Computed values

crystal & symmetry & theory & calculated E_gap [eV] & lab value \\
\hline
CuNCO & Cmcm & evGW0@PBEsol & 3.47 & - \\
ordered PbCaI0.5Br3.5 & Cm & DD-r2SCANH & 4.84 & - \\
ScHOSe & P2_1/m & HSE06 & 2.31 & - \\
BaCaAuAs & F-43m & PBEsol+D3 & 0.33 & - \\
LaNiBN & P4/nmm & HSE06 & 0.00 & band gap 0 eV (a metal, no gap) \\
ordered In0.5Al0.5Zr3 & P4/mmm & HSE06 & 0.00 & - \\
Pb2CdSn3S6 & C2/m & HSE06 & 0.90 & - \\
TaCo3Zn2 & P4/mmm & optB88-vdW & 0.00 & - \\